DFT results

BiSb4Tl5 in I-4m2 by DFT (PBEsol) (remark: doubtful: it includes the strain energy of another functional's geometry) -> formation energy 0.2 eV per atom
O5TaV in P2_1/m by optB88-vdW (remark: doubtful: the cell's symmetry or starting geometry may have kept it from a lower structure) -> hole mass (harmonic mean over directions) 2.668 m_e
cubic KNbO3 by DFT-LDA (remark: without LO-TO splitting) -> highest zone-center phonon frequency 528 cm⁻¹ [experimental value: highest zone-centre phonon = 815 cm⁻¹ (cubic, 1180 K, LO3 mode, IR reflectance)]
Mg5O6Zn in C2/m, under biaxial strain of -1% in the (001) plane by AM05 (remark: doubtful) -> hole mass (harmonic mean over directions) 1.496 m_e
CuGaO2 in I4mm, at a pressure of 8 GPa by PBE+D3(BJ) -> density of states within about 0.2 eV of the Fermi level 0.286 states/eV per atom, mean Fermi velocity 5.381 10⁵ m/s
γ-InSe, ε = +3% along [0001], all other strain components zero by optB88-vdW -> energy relative to the unstrained cell 2.434 meV/atom, uniaxial stress, positive in tension 0.772 GPa
rutile-type O2W by DFT-LDA -> density of states within about 0.2 eV of the Fermi level 0.268 states/eV per atom
Hg3SSeTe in P3m1 by SevenNet-0 (machine-learned potential) -> lowest optical phonon at the zone centre (negative if imaginary) 15.43 cm⁻¹
CoNiPbS4 in Cm by DFT (PBEsol) -> calculated band gap 0.0 eV
C5Si4Zr in I-4 by AM05 -> mean electron effective mass 0.96 electron masses
Al2C3Ta5 in R-3m by LAK -> volume 14 Å³ per atom
CNi8O in P4/mmm, +1% strain applied along the [001] axis by DFT (PBEsol) -> density of states within about 0.2 eV of the Fermi level 1.350 states/eV per atom, spin polarisation near the Fermi level -42.34 %, largest spin moment on one atom 0.649 μB, energy relative to the unstrained cell 0.981 meV/atom, uniaxial stress, positive in tension 2.955 GPa